Computed values

formula & symmetry & system & method & electron affinity [eV] \\
\hline
Ag$_2$CdSiTeS$_3$ & Cm & (111)-oriented surface, S-terminated, with Si beneath, from the bulk band edges & HSE06 & 4.27 \\
CaMg$_3$(CO$_3$)$_4$ & R32 & (01$\bar{1}$2)-oriented surface, terminated by a half-occupied layer of O, with MgC, a half-occupied layer of O and O beneath, from the bulk band edges & HSE06 & 0.57 \\